Simulation summary

LuTl3 (space group Pm-3m) was studied in PET-MAD, where its MLIP-predicted thermal pressure coefficient αK_T at 300 K equals 3.16 MPa/K.